{"formula": "hexagonal MoAl5", "sg": "P6_322", "case": "Pt atom occupying an Al lattice site (site 1 of 3), 1 in 30", "xc": "PBEsol", "N(E) within ~0.4 eV of EF [states/eV per atom]": 0.350}
{"formula": "tetragonal Sc4CS3", "sg": "I4/mmm", "case": "Cl atom occupying a S lattice site (site 2 of 2), 1 in 12", "xc": "vdW-DF2", "N(E) within ~0.4 eV of EF [states/eV per atom]": 0.397}
{"formula": "tetragonal Hf4InGa", "sg": "P4/mcc", "case": "neutral Hf vacancy, 24-atom cell", "xc": "r2SCAN", "N(E) within ~0.4 eV of EF [states/eV per atom]": 0.822}
{"formula": "tetragonal Y2CoNiB2N2", "sg": "P-4m2", "case": "neutral Co self-interstitial, 32-atom cell", "xc": "PBEsol", "N(E) within ~0.4 eV of EF [states/eV per atom]": 0.364, "DOS spin polarization near EF [%]": -5.35, "total magnetic moment per cell [μB]": 1.079, "largest atomic spin magnetic moment [μB]": 0.598}
{"formula": "YNi4Sb2", "sg": "P42/mnm", "xc": "r2SCAN", "N(E) within ~0.4 eV of EF [states/eV per atom]": 0.757}
{"formula": "infinite-layer SrCuO2", "sg": "P4/mmm", "xc": "PBEsol+SOC", "N(E) within ~0.4 eV of EF [states/eV per atom]": 0.219}
{"formula": "La4In2O", "sg": "I4/mmm", "xc": "vdW-DF-cx", "N(E) within ~0.4 eV of EF [states/eV per atom]": 0.981}
{"formula": "orthorhombic Co2Cu5", "sg": "Immm", "xc": "HISS", "N(E) within ~0.4 eV of EF [states/eV per atom]": 0.224, "DOS spin polarization near EF [%]": -10.69, "largest atomic spin magnetic moment [μB]": 1.931}
{"formula": "tetragonal Sc3Rh2Ag", "sg": "P4/mmm", "case": "neutral Rh vacancy, 24-atom cell", "xc": "r2SCAN", "N(E) within ~0.4 eV of EF [states/eV per atom]": 0.667}
{"formula": "Pd4CuSn", "sg": "C2/m", "case": "neutral Cu vacancy, 36-atom cell", "xc": "PBEsol", "N(E) within ~0.4 eV of EF [states/eV per atom]": 0.506}
{"formula": "Ca2ZrPd9", "sg": "P4/mmm", "case": "neutral Pd vacancy (site 3 of 4), 24-atom cell", "xc": "HSE06", "N(E) within ~0.4 eV of EF [states/eV per atom]": 0.273}
{"formula": "trigonal Sr3NbFe2O9", "sg": "P-3m1", "case": "neutral Nb-on-Sr antisite defect (site 2 of 2), 45-atom cell", "xc": "PBEsol", "N(E) within ~0.4 eV of EF [states/eV per atom]": 0.238, "DOS spin polarization near EF [%]": -88.29, "total magnetic moment per cell [μB]": 18, "largest atomic spin magnetic moment [μB]": 3.337}
{"formula": "cubic NaBi2", "sg": "Fd-3m", "case": "Pb atom occupying a Bi lattice site, 1 in 16", "xc": "r2SCAN", "remark": "doubtful", "N(E) within ~0.4 eV of EF [states/eV per atom]": 0.259}
{"formula": "cubic MnAl", "sg": "Pm-3m", "case": "Mg atom occupying a Mn lattice site, 1 in 16", "xc": "HSE06", "N(E) within ~0.4 eV of EF [states/eV per atom]": 0.312, "DOS spin polarization near EF [%]": -50.88, "largest atomic spin magnetic moment [μB]": 4.038}
{"formula": "cubic HfNi4Au", "sg": "F-43m", "xc": "N12", "N(E) within ~0.4 eV of EF [states/eV per atom]": 0.727}
{"formula": "trigonal NbWAlC", "sg": "P-3m1", "xc": "PBEsol", "N(E) within ~0.4 eV of EF [states/eV per atom]": 0.418}